First-principles data

According to PET-MAD-S 1.6 (machine-learned potential), rhombohedral Ti4TaC5 [R-3m] has a bulk modulus of 242 GPa. At the PET-OMAD-S (machine-learned potential) level, triclinic CdPb3SeSTe2 [P1] shows a bulk modulus of 48 GPa. According to GGA-PBEsol, Sn2PbO4 [P42/mbc] has a bulk modulus of 47 GPa. According to PET-OMAD-S+D3(BJ) (machine-learned potential), InGaAl4N6 [R3] has a bulk modulus of 188 GPa. At the PET-OMat-S (machine-learned potential) level, orthorhombic Ni5MnCo6Fe4 [Fmmm] shows a bulk modulus of 150 GPa. According to PET-MAD-S 1.6 (machine-learned potential), Ga4As3P [P-43m] has a bulk modulus of 66 GPa. At the SevenNet-0 (machine-learned potential) level, orthorhombic Sn2VNbO8 [Immm] shows a bulk modulus of 173 GPa. According to GGA-PBEsol, cubic SnHfZn4O8 [F-43m] has a bulk modulus of 170 GPa.